Simulation summary

HSE06 hybrid DFT gives Fr3Mn2Br8 (R-3m, rhombohedral) a magnitude of the largest Mn magnetic moment within atomic spheres of 4.25 μ_B.

r2SCAN meta-GGA gives BiGaCl4 (C2/c) a r2SCAN gap without SOC of 3.02 eV.

r2SCAN meta-GGA predicts that TaMnGa (Imma, orthorhombic) has a Ga 4p orbital occupancy per atom of 2.6 and a band center ε_4p − EF of occupied Ga states of -3.95 eV.

r2SCAN meta-GGA gives Sr2Pd3Ge (R-3m, rhombohedral) an average Bader charge of Sr of 1.31 e, an average Bader charge of Pd of -0.73 e and an average Bader charge of Ge of -0.42 e.

r2SCAN meta-GGA gives Sr2Au4InSn3 (P-4m2, tetragonal) a real part of the dielectric function at 633 nm of -7.1 and an optical dielectric constant (imaginary part, 633 nm) of 17.

r2SCAN meta-GGA gives HfTi2Au6 (C2/m, monoclinic) a smallest gold–gold separation d_min of 2.82 Å, a shortest Hf–Au bond length of 2.83 Å and a shortest Ti–Au bond length of 2.84 Å.

r2SCAN meta-GGA gives perovskite Ti3AlC an ε″ (interband, 3 eV) of 16 and an ε″ (interband, 5 eV) of 9.7.

r2SCAN meta-GGA gives LaNiC2 (Amm2, orthorhombic) an EFG Vzz (La) of -7.59 ×10²¹ V/m², a ηQ(La) of 0.78, an abs(CQ) for La of 37.8 MHz, a La NQR frequency ν_NQR (highest line) of 7.57 MHz, an EFG Vzz (Ni) of 2.87 ×10²¹ V/m² and a ηQ(Ni) of 0.06.

r2SCAN meta-GGA gives AgMn2InS4 (I-42m, tetragonal) an EFG Vzz (Ag) of 0.29 ×10²¹ V/m², a ηQ(Ag) of 0.00, an EFG Vzz (Mn) of 1.22 ×10²¹ V/m², a ηQ(Mn) of 0.00, an abs(CQ) for Mn of 9.72 MHz and a Mn NQR frequency ν_NQR (highest line) of 2.92 MHz.

r2SCAN meta-GGA gives Zr2Pd2Ag (P4/mbm, tetragonal) a reflectance at 450 nm of 47 %, a reflectance at 550 nm of 50 %, a reflectance at 633 nm of 48 % and a reflectance at 650 nm of 48 %.

r2SCAN+SOC gives Ba2CaTc2N6 (C2/m) a spin splitting of the valence band of 0.00 meV, a linear spin-splitting coefficient for holes of 0.00 eV Å, a spin splitting of the conduction band of 0.00 meV and a spin-splitting parameter α of the conduction band of 0.00 eV Å.

r2SCAN meta-GGA predicts that Ni2AuAl (P4/mmm, tetragonal) has a shortest Ni–Al bond length of 2.60 Å and a shortest Ni–Au bond length of 2.60 Å.

r2SCAN meta-GGA gives CsMgPdF5 (Imma, orthorhombic) an average Bader charge of Cs of 0.94 e, an average Bader charge of Mg of 1.80 e, an average Bader charge of Pd of 1.11 e and an average Bader charge of F of -0.77 e.

r2SCAN meta-GGA gives Pt2Ge3 (P21/m) a σ_abs/V for a small spherical nanoparticle in water at λ = 400–700 nm of 15 μm²/μm³ and a σ_abs/V for a small spherical nanoparticle in water at λ = 700–1350 nm of 4.6 μm²/μm³.

r2SCAN+U gives KFeHBP2O9 (P-1, triclinic) a shear modulus μ of 39.6 GPa, a Young modulus of 99.5 GPa, a lateral contraction ratio ν of 0.26, a mass density of 3.03 g/cc, a bulk modulus of elasticity of 64.3 GPa and a universal anisotropy index A^U of 0.99. Measurements on it find a density of 3.031 g/cm³ (triclinic, single crystal, calculated from X-ray cell).

r2SCAN+rVV10 predicts that Rb2Mn2C12O12·2H2O (P21/c, monoclinic) has a Néel transition temperature of 7.2 K, a mean-field transition temperature TMF of 16 K, a ΘCW of -18 K, a magnon energy bandwidth of 1.6 meV, a spin-wave velocity along the fastest direction of 0.94 km s⁻¹ and a lowest magnon propagation speed of 0.31 km s⁻¹.